First-principles data

When ordered SnSb1.5As1.5 [Fmm2] is calculated with r2SCAN, the average distance from As to its 6 nearest neighbors is 3.007 Å. When Cs2Na3LiAsP [Pm] is calculated with HSE06, the average distance from As to its 6 nearest neighbors is 2.906 Å and the average distance from P to its 6 nearest neighbors is 2.886 Å. We ran r2SCAN on La6AsP3Se2 [C2] and found that its average distance from As to its 6 nearest neighbors is 3.057 Å and its average distance from P to its 6 nearest neighbors is 3.018 Å. When InGaAl2SbAs3 [Cm] is calculated with PBEsol, the average distance from As to its 6 nearest neighbors is 2.693 Å and the average distance from Sb to its 6 nearest neighbors is 2.927 Å. We ran PBEsol on Ba4Tl3InBi2As2 [Cm] and found that its average distance from As to its 6 nearest neighbors is 3.097 Å and its average distance from Bi to its 6 nearest neighbors is 3.252 Å. We ran r2SCAN on Zr4Bi3AsSe4 [Cm] and found that its average distance from As to its 6 nearest neighbors is 2.883 Å and its average distance from Bi to its 6 nearest neighbors is 3.010 Å. When La6As3PSe2 [C2] is calculated with r2SCAN, the average distance from As to its 6 nearest neighbors is 3.065 Å and the average distance from P to its 6 nearest neighbors is 3.025 Å. We ran r2SCAN on Ba2SbAsO7 [Imma] and found that its average distance from As to its 6 nearest neighbors is 1.880 Å.